We ran LAK on r²SCAN geometries on cubic SrTiO3 (Pm-3m) with Nb on 3.7% of the Ti sites (6.2×10²⁰ cm⁻³) (periodic array of neutral dopants, at the undoped r2SCAN lattice, no spin-orbit coupling) (remark: the same calculation in HSE06 missed its lab check; forms that distort the whole host were lower) and found that its calculated carrier-induced bandgap shift at matched electron density (undoped host, uniform neutralising background) is 0.053 eV, its electron optical mass in the jellium-doped pure host at equal carrier density is 0.750 m₀ and its intraband plasma frequency of the pure host at equal electron doping with a homogeneous neutralizing background is 1.07 eV. When GaAlAs2 (P-4m2) with Zn on 3.12% of the Al sites (3.4×10²⁰ cm⁻³) (ordered alloy, periodic array of neutral dopants, at the undoped r2SCAN lattice, no spin-orbit coupling) is calculated with TASK on r²SCAN geometries (remark: the same calculation in HSE06 missed its lab check), the calculated energy gap change of the dopant-free host with an equal number of holes in a homogeneous neutralizing background is 0.007 eV, the optical effective mass of the undoped host with the same number of holes in a jellium background is 0.465 m₀ and the unscreened plasma frequency ħω_p (undoped host, same hole density, compensating jellium) is 1.01 eV. When heavily doped Si (Fd-3m) with Zn substituting for 1.56% of the host atoms (7.7×10²⁰ cm⁻³) (periodic array of neutral dopants, at the undoped r2SCAN lattice, no spin-orbit coupling) is calculated with TASK on r²SCAN geometries (remark: the same calculation in HSE06 missed its lab check), the calculated energy gap change of the dopant-free host with an equal number of holes in a homogeneous neutralizing background is 0.034 eV, the optical effective mass of the undoped host with the same number of holes in a jellium background is 0.363 m₀ and the unscreened plasma frequency ħω_p (undoped host, same hole density, compensating jellium) is 2.42 eV. When antimony-doped CdTe (F-43m) with a dopant concentration of 9.0×10²⁰ atoms/cm³ (6.25% of the tellurium replaced) (periodic array of neutral dopants, at the undoped r2SCAN+rVV10 lattice, no spin-orbit coupling) is calculated with HSE06 on r²SCAN geometries (remark: this method missed its lab check), the calculated energy gap change of the dopant-free host with an equal number of holes in a homogeneous neutralizing background is 0.003 eV, the absorption-edge blueshift for the pristine host with as many holes and a uniform compensating background is 0.398 eV, the optical effective mass of the undoped host with the same number of holes in a jellium background is 0.616 m₀ and the unscreened plasma frequency ħω_p (undoped host, same hole density, compensating jellium) is 1.42 eV. We ran TASK on r²SCAN geometries on orthorhombic Pmc2₁ MgZnO<sub>2</sub> with Cl at 2.6×10²¹ cm⁻³ on 6.25% of O sites (ordered alloy, periodic array of neutral dopants, site beside 2 Mg and 2 Zn, at the undoped r2SCAN lattice, site symmetry m, no spin-orbit coupling) (remark: the same calculation in HSE06 missed its lab check; another form is close in energy, and other methods may prefer it) and found that its calculated carrier-induced bandgap shift at matched electron density (undoped host, uniform neutralising background) is -0.184 eV, its optical gap widening in a charged cell of the undoped host with as many extra electrons and a uniform positive background is 1.350 eV, its electron optical mass in the jellium-doped pure host at equal carrier density is 0.593 m₀ and its intraband plasma frequency of the pure host at equal electron doping with a homogeneous neutralizing background is 2.48 eV. We ran LAK on r²SCAN geometries on Sb-doped ZnTe (F-43m, 6.25% of Te sites substituted, 1.1×10²¹ cm⁻³) (periodic array of neutral dopants, at the undoped r2SCAN+rVV10 lattice, no spin-orbit coupling) (remark: the same calculation in HSE06 missed its lab check) and found that its calculated energy gap change of the dopant-free host with an equal number of holes in a homogeneous neutralizing background is 0.005 eV, its absorption-edge blueshift for the pristine host with as many holes and a uniform compensating background is 0.458 eV, its optical effective mass of the undoped host with the same number of holes in a jellium background is 0.552 m₀ and its unscreened plasma frequency ħω_p (undoped host, same hole density, compensating jellium) is 1.67 eV. We ran TASK on r²SCAN geometries on sulfur-doped GaP (F-43m) with a dopant concentration of 7.7×10²⁰ atoms/cm³ (3.12% of the phosphorus replaced) (periodic array of neutral dopants, at the undoped r2SCAN lattice, no spin-orbit coupling) (remark: the same calculation in HSE06 missed its lab check) and found that its calculated carrier-induced bandgap shift at matched electron density (undoped host, uniform neutralising background) is -0.023 eV. When heavily Be-doped InAlP<sub>2</sub> (P-4m2) with 3.12% substitution on the Al sublattice (3.4×10²⁰ cm⁻³) (ordered alloy, periodic array of neutral dopants, at the undoped r2SCAN lattice, no spin-orbit coupling) is calculated with LAK on r²SCAN geometries (remark: the same calculation in HSE06 missed its lab check), the calculated energy gap change of the dopant-free host with an equal number of holes in a homogeneous neutralizing background is 0.012 eV, the optical effective mass of the undoped host with the same number of holes in a jellium background is 0.637 m₀ and the unscreened plasma frequency ħω_p (undoped host, same hole density, compensating jellium) is 0.858 eV. When nitrogen-doped ZnTe (F-43m) with a dopant concentration of 2.8×10²⁰ atoms/cm³ (1.56% of the tellurium replaced) (periodic array of neutral dopants, at the undoped r2SCAN+rVV10 lattice, no spin-orbit coupling) is calculated with TASK on r²SCAN geometries (remark: the same calculation in HSE06 missed its lab check), the calculated energy gap change of the dopant-free host with an equal number of holes in a homogeneous neutralizing background is 0.000 eV, the absorption-edge blueshift for the pristine host with as many holes and a uniform compensating background is 0.199 eV, the optical effective mass of the undoped host with the same number of holes in a jellium background is 0.508 m₀ and the unscreened plasma frequency ħω_p (undoped host, same hole density, compensating jellium) is 0.869 eV. We ran LAK on r²SCAN geometries on Ge-doped BAs (F-43m, 3.12% of B sites substituted, 1.1×10²¹ cm⁻³) (periodic array of neutral dopants, at the undoped r2SCAN lattice, no spin-orbit coupling) (remark: the same calculation in HSE06 missed its lab check) and found that its calculated carrier-induced bandgap shift at matched electron density (undoped host, uniform neutralising background) is -0.009 eV, its electron optical mass in the jellium-doped pure host at equal carrier density is 0.377 m₀ and its intraband plasma frequency of the pure host at equal electron doping with a homogeneous neutralizing background is 2.04 eV. When beryllium-doped GaSb (F-43m) with a dopant concentration of 5.5×10²⁰ atoms/cm³ (3.12% of the gallium replaced) (periodic array of neutral dopants, at the undoped r2SCAN+rVV10 lattice, no spin-orbit coupling) is calculated with r2SCAN meta-GGA (remark: the same calculation in HSE06 missed its lab check), the calculated energy gap change of the dopant-free host with an equal number of holes in a homogeneous neutralizing background is 0.001 eV, the absorption-edge blueshift for the pristine host with as many holes and a uniform compensating background is 0.487 eV, the optical effective mass of the undoped host with the same number of holes in a jellium background is 0.321 m₀ and the unscreened plasma frequency ħω_p (undoped host, same hole density, compensating jellium) is 1.54 eV. We ran LAK on r²SCAN geometries on orthorhombic Pmc2₁ MgZnO<sub>2</sub> with Ta at 1.3×10²¹ cm⁻³ on 6.25% of Mg sites (ordered alloy, periodic array of neutral dopants, at the undoped r2SCAN lattice, site symmetry 1, no spin-orbit coupling) (remark: the same calculation in HSE06 missed its lab check; another form is close in energy, and other methods may prefer it) and found that its calculated carrier-induced bandgap shift at matched electron density (undoped host, uniform neutralising background) is -0.011 eV, its optical gap widening in a charged cell of the undoped host with as many extra electrons and a uniform positive background is 1.085 eV, its electron optical mass in the jellium-doped pure host at equal carrier density is 0.504 m₀ and its intraband plasma frequency of the pure host at equal electron doping with a homogeneous neutralizing background is 1.90 eV. We ran HSE06 on r²SCAN geometries on Zn<sub>2</sub>SnO<sub>4</sub> (P<sub>4122</sub>) doped with 1.5×10^21 cm^-3 Ta on Sn sites (12.5% substitution) (periodic array of neutral dopants, at the undoped r2SCAN lattice, no spin-orbit coupling) (remark: this method missed its lab check) and found that its calculated carrier-induced bandgap shift at matched electron density (undoped host, uniform neutralising background) is -0.165 eV, its optical gap widening in a charged cell of the undoped host with as many extra electrons and a uniform positive background is 1.274 eV, its electron optical mass in the jellium-doped pure host at equal carrier density is 0.440 m₀ and its intraband plasma frequency of the pure host at equal electron doping with a homogeneous neutralizing background is 2.20 eV. When BP (F-43m) with Se on 1.56% of the P sites (6.7×10²⁰ cm⁻³) (periodic array of neutral dopants, at the undoped r2SCAN lattice, no spin-orbit coupling) is calculated with HSE06 on r²SCAN geometries (remark: this method missed its lab check), the calculated carrier-induced bandgap shift at matched electron density (undoped host, uniform neutralising background) is -0.021 eV, the electron optical mass in the jellium-doped pure host at equal carrier density is 0.368 m₀ and the intraband plasma frequency of the pure host at equal electron doping with a homogeneous neutralizing background is 1.58 eV. We ran HSE06 on r²SCAN geometries on tellurium-doped AlSb (F-43m) with a dopant concentration of 5.4×10²⁰ atoms/cm³ (3.12% of the antimony replaced) (periodic array of neutral dopants, at the undoped r2SCAN+rVV10 lattice, no spin-orbit coupling) (remark: this method missed its lab check) and found that its calculated carrier-induced bandgap shift at matched electron density (undoped host, uniform neutralising background) is -0.023 eV. We ran HSE06 on r²SCAN geometries on BAs (F-43m) with C on 6.25% of the B sites (2.3×10²¹ cm⁻³) (periodic array of neutral dopants, at the undoped r2SCAN lattice, no spin-orbit coupling) (remark: this method missed its lab check) and found that its calculated carrier-induced bandgap shift at matched electron density (undoped host, uniform neutralising background) is -0.066 eV, its electron optical mass in the jellium-doped pure host at equal carrier density is 0.386 m₀ and its intraband plasma frequency of the pure host at equal electron doping with a homogeneous neutralizing background is 2.86 eV. We ran TASK on r²SCAN geometries on germanium-doped InSb (F-43m) with a dopant concentration of 9.0×10²⁰ atoms/cm³ (6.25% of the antimony replaced) (periodic array of neutral dopants, at the undoped r2SCAN+rVV10 lattice, no spin-orbit coupling) (remark: the same calculation in HSE06 missed its lab check) and found that its calculated energy gap change of the dopant-free host with an equal number of holes in a homogeneous neutralizing background is 0.007 eV, its absorption-edge blueshift for the pristine host with as many holes and a uniform compensating background is 0.629 eV, its optical effective mass of the undoped host with the same number of holes in a jellium background is 0.390 m₀ and its unscreened plasma frequency ħω_p (undoped host, same hole density, compensating jellium) is 1.79 eV. We ran TASK on r²SCAN geometries on InAlP<sub>2</sub> (P-4m2) containing 1.4×10²¹ Cd atoms/cm³ in place of 12.5% of the In atoms (ordered alloy, periodic array of neutral dopants, at the undoped r2SCAN lattice, no spin-orbit coupling) (remark: the same calculation in HSE06 missed its lab check; the band edge that is followed isn't the host's outermost in this method) and found that its calculated energy gap change of the dopant-free host with an equal number of holes in a homogeneous neutralizing background is 0.064 eV. We ran HSE06 on r²SCAN geometries on InSb (F-43m) with Te on 6.25% of the Sb sites (9.0×10²⁰ cm⁻³) (periodic array of neutral dopants, at the undoped r2SCAN+rVV10 lattice, no spin-orbit coupling) (remark: this method missed its lab check) and found that its calculated carrier-induced bandgap shift at matched electron density (undoped host, uniform neutralising background) is -0.036 eV. We ran r2SCAN meta-GGA on InAlP2 (P-4m2) with Zn on 12.5% of the Al sites (1.4×10²¹ cm⁻³) (ordered alloy, periodic array of neutral dopants, at the undoped r2SCAN lattice, no spin-orbit coupling) (remark: the same calculation in HSE06 missed its lab check) and found that its calculated energy gap change of the dopant-free host with an equal number of holes in a homogeneous neutralizing background is 0.054 eV, its optical effective mass of the undoped host with the same number of holes in a jellium background is 0.702 m₀ and its unscreened plasma frequency ħω_p (undoped host, same hole density, compensating jellium) is 1.63 eV. We ran r2SCAN meta-GGA on InAlP<sub>2</sub> (P-4m2) containing 1.4×10²¹ Si atoms/cm³ in place of 12.5% of the In atoms (ordered alloy, periodic array of neutral dopants, at the undoped r2SCAN lattice, no spin-orbit coupling) (remark: the same calculation in HSE06 missed its lab check) and found that its calculated carrier-induced bandgap shift at matched electron density (undoped host, uniform neutralising background) is -0.021 eV. We ran LAK on r²SCAN+rVV10 geometries on 2H-MoS2 (P63/mmc) with Sb on 1% of the S sites (3.7×10²⁰ cm⁻³) (bulk layered crystal, periodic array of neutral dopants, at the undoped r2SCAN+rVV10 lattice, no spin-orbit coupling) (remark: the same calculation in HSE06 missed its lab check) and found that its calculated energy gap change of the dopant-free host with an equal number of holes in a homogeneous neutralizing background is 0.002 eV, its optical effective mass of the undoped host with the same number of holes in a jellium background is 0.781 m₀ and its unscreened plasma frequency ħω_p (undoped host, same hole density, compensating jellium) is 0.807 eV. When SiGe (space group F-43m) doped with 7.3×10²⁰ cm⁻³ V occupying 3.12% of the Ge sublattice (ordered alloy, periodic array of neutral dopants, at the undoped r2SCAN lattice, no spin-orbit coupling) is calculated with HSE06 on r²SCAN geometries (remark: this method missed its lab check), the calculated energy gap change of the dopant-free host with an equal number of holes in a homogeneous neutralizing background is -0.006 eV, the optical effective mass of the undoped host with the same number of holes in a jellium background is 0.321 m₀ and the unscreened plasma frequency ħω_p (undoped host, same hole density, compensating jellium) is 1.77 eV. We ran r2SCAN meta-GGA on GaAlAs2 (P-4m2) with Cd on 12.5% of the Al sites (1.4×10²¹ cm⁻³) (ordered alloy, periodic array of neutral dopants, at the undoped r2SCAN lattice, no spin-orbit coupling) (remark: the same calculation in HSE06 missed its lab check) and found that its calculated energy gap change of the dopant-free host with an equal number of holes in a homogeneous neutralizing background is 0.026 eV, its absorption-edge blueshift for the pristine host with as many holes and a uniform compensating background is 0.409 eV, its optical effective mass of the undoped host with the same number of holes in a jellium background is 0.514 m₀ and its unscreened plasma frequency ħω_p (undoped host, same hole density, compensating jellium) is 1.92 eV. We ran r2SCAN meta-GGA on aluminum-doped Zn<sub>2</sub>SnO<sub>4</sub> (P<sub>4122</sub>) (Al on 3.12% of Zn sites, 7.7 × 10²⁰ Al atoms per cm³) (periodic array of neutral dopants, site beside 6 O, at the undoped r2SCAN lattice, no spin-orbit coupling) (remark: the same calculation in HSE06 missed its lab check) and found that its calculated carrier-induced bandgap shift at matched electron density (undoped host, uniform neutralising background) is -0.010 eV, its optical gap widening in a charged cell of the undoped host with as many extra electrons and a uniform positive background is 0.955 eV, its electron optical mass in the jellium-doped pure host at equal carrier density is 0.398 m₀ and its intraband plasma frequency of the pure host at equal electron doping with a homogeneous neutralizing background is 1.63 eV. When InGaZnO<sub>4</sub>:Ge (R3m) at a doping concentration of 4.9×10²⁰ cm⁻³ (4% of In replaced) (crystal with Ga and Zn in separate layers, periodic array of neutral dopants, at the undoped r2SCAN lattice, no spin-orbit coupling) is calculated with r2SCAN meta-GGA (remark: the same calculation in HSE06 missed its lab check), the calculated carrier-induced bandgap shift at matched electron density (undoped host, uniform neutralising background) is -0.001 eV, the optical gap widening in a charged cell of the undoped host with as many extra electrons and a uniform positive background is 0.795 eV, the electron optical mass in the jellium-doped pure host at equal carrier density is 0.354 m₀ and the intraband plasma frequency of the pure host at equal electron doping with a homogeneous neutralizing background is 1.38 eV. We ran LAK on r²SCAN geometries on ZnO (P63mc) with Nb on 1.39% of the Zn sites (5.9×10²⁰ cm⁻³) (periodic array of neutral dopants, at the undoped r2SCAN lattice, site symmetry m, no spin-orbit coupling) (remark: the same calculation in HSE06 missed its lab check; another form is close in energy, and other methods may prefer it) and found that its calculated carrier-induced bandgap shift at matched electron density (undoped host, uniform neutralising background) is -0.009 eV, its optical gap widening in a charged cell of the undoped host with as many extra electrons and a uniform positive background is 1.314 eV, its electron optical mass in the jellium-doped pure host at equal carrier density is 0.469 m₀ and its intraband plasma frequency of the pure host at equal electron doping with a homogeneous neutralizing background is 1.86 eV. When Sn-doped BP (F-43m, 6.25% of B sites substituted, 2.7×10²¹ cm⁻³) (periodic array of neutral dopants, at the undoped r2SCAN lattice, no spin-orbit coupling) is calculated with TASK on r²SCAN geometries (remark: the same calculation in HSE06 missed its lab check), the calculated carrier-induced bandgap shift at matched electron density (undoped host, uniform neutralising background) is -0.038 eV, the electron optical mass in the jellium-doped pure host at equal carrier density is 0.416 m₀ and the intraband plasma frequency of the pure host at equal electron doping with a homogeneous neutralizing background is 2.98 eV. When P-doped ZnSe (F-43m, 6.25% of Se sites substituted, 1.4×10²¹ cm⁻³) (periodic array of neutral dopants, at the undoped r2SCAN lattice, no spin-orbit coupling) is calculated with r2SCAN meta-GGA (remark: the same calculation in HSE06 missed its lab check), the calculated energy gap change of the dopant-free host with an equal number of holes in a homogeneous neutralizing background is 0.037 eV, the absorption-edge blueshift for the pristine host with as many holes and a uniform compensating background is 0.463 eV, the optical effective mass of the undoped host with the same number of holes in a jellium background is 0.724 m₀ and the unscreened plasma frequency ħω_p (undoped host, same hole density, compensating jellium) is 1.62 eV. When cubic SrTiO3 (Pm-3m) with F on 1.23% of the O sites (6.2×10²⁰ cm⁻³) (periodic array of neutral dopants, at the undoped r2SCAN lattice, no spin-orbit coupling) is calculated with r2SCAN meta-GGA (remark: the same calculation in HSE06 missed its lab check; forms that distort the whole host were lower), the calculated carrier-induced bandgap shift at matched electron density (undoped host, uniform neutralising background) is 0.052 eV, the electron optical mass in the jellium-doped pure host at equal carrier density is 0.717 m₀ and the intraband plasma frequency of the pure host at equal electron doping with a homogeneous neutralizing background is 1.09 eV. We ran r2SCAN meta-GGA on Si3Ge (P-4m2) with Zn on 6.25% of the Ge sites (7.5×10²⁰ cm⁻³) (ordered alloy, periodic array of neutral dopants, at the undoped r2SCAN lattice, no spin-orbit coupling) (remark: the same calculation in HSE06 missed its lab check) and found that its calculated energy gap change of the dopant-free host with an equal number of holes in a homogeneous neutralizing background is 0.031 eV, its optical effective mass of the undoped host with the same number of holes in a jellium background is 0.376 m₀ and its unscreened plasma frequency ħω_p (undoped host, same hole density, compensating jellium) is 2.35 eV. When silicon-doped AlP (F-43m) with a dopant concentration of 3.8×10²⁰ atoms/cm³ (1.56% of the aluminum replaced) (periodic array of neutral dopants, at the undoped r2SCAN lattice, no spin-orbit coupling) is calculated with HSE06 on r²SCAN geometries (remark: this method missed its lab check), the calculated carrier-induced bandgap shift at matched electron density (undoped host, uniform neutralising background) is -0.024 eV, the electron optical mass in the jellium-doped pure host at equal carrier density is 0.371 m₀ and the intraband plasma frequency of the pure host at equal electron doping with a homogeneous neutralizing background is 1.19 eV.